HSE06 on r2SCAN geometries gives an In atom (neighbours O at 2.04, 2.11, 2.15, 2.20, 2.27 and 2.56 Å; nearest metal Ga at 2.98 Å; 4.57 Å from the defect) at an O vacancy (charge +1; the missing O was bonded to 3 In; nearest metals In at 2.0 Å, In at 2.2 Å, In at 2.3 Å, Ga at 3.3 Å and Ga at 3.7 Å) in a-InGaZnO4 at a low density of 4.75 g/cm³ (remark: not checked against measurements; a learned potential made the glass; this method's Ga and In couplings were 30 to 70% too small in two measured radicals; the isotropic part lacks core polarization; this form is never the stable one in HSE06) an isotropic ¹¹⁵In hyperfine coupling of 97.0 MHz, a principal ¹¹⁵In hyperfine value (smallest in size) of 96.0 MHz, a principal ¹¹⁵In hyperfine value (middle in size) of 96.0 MHz and a principal ¹¹⁵In hyperfine value (largest in size) of 100 MHz.